DFT results

r2SCAN predicts that M-TaSmO4 has a static dielectric constant κ of 19.2.

r2SCAN predicts that ScBi3O6 (space group No. 148) has a static dielectric constant κ of 30.5.

HSE06 predicts that MgBAsO4 (space group Pnma) has a static dielectric constant κ of 7.0.

r2SCAN gives ZnPt(CN)4 (space group Pccm) a static dielectric constant κ of 3.5.

r2SCAN predicts that NaOH (space group No. 160) has a static dielectric constant κ of 5.4.

r2SCAN+rVV10 gives LiRaBr3 (space group Pm-3m) a static dielectric constant κ of 22.2.

r2SCAN+D4 predicts that YSeBr (space group No. 59) has a static dielectric constant κ of 10.3.

r2SCAN gives RbBO2 (space group No. 166) a static dielectric constant κ of 3.8.

r2SCAN predicts that Ba3Ti3O12B2 (space group No. 157) has a static dielectric constant κ of 28.2.

PBEsol predicts that KNaB2O4 (space group R3) has a static dielectric constant κ of 8.8.

r2SCAN gives BiNaS2 (space group No. 15) a static dielectric constant κ of 38.1.

r2SCAN+rVV10 gives vacancy-ordered double perovskite Rb2TeCl6 (space group No. 225) a static dielectric constant κ of 7.5.

r2SCAN predicts that PrBiO3 (space group Pnma) has a static dielectric constant κ of 27.4.

r2SCAN+rVV10 predicts that Mg2K3Cl7 (space group No. 139) has a static dielectric constant κ of 8.6.

r2SCAN gives SnK2F6 (space group No. 159) a static dielectric constant κ of 6.1.

r2SCAN+rVV10 gives PdNa2S2 (space group No. 36) a static dielectric constant κ of 10.4.